DFT results

[HSE12s] TiAl3-type InPd₃: calculated band gap Eg = 0.0 eV
[DD-r2SCANH] rhombohedral Ag₂HfI₆ (silver hafnium iodide) [R3̄]: calculated band gap Eg = 2.9 eV